First-principles data

MACE-MPA-0 (machine-learned potential) run on Cd3ZnSe4 (P-43m), at 10 GPa finished: volume = 24.3 Å³/atom
LDA run on ordered Mg₀.₂₅Zn₀.₇₅S₀.₅Se₀.₅ (R3m, no. 160) finished: volume = 20.9 Å³/atom
r2SCAN run on CoMn₂Ge (F4̄3m, no. 216), -1.5% uniaxial deformation along [001] finished: volume = 13.2 Å³/atom
Stillinger-Weber (force field) run on ordered HgS₀.₂₅Te₀.₇₅ (Cm, no. 8) finished: volume = 31.3 Å³/atom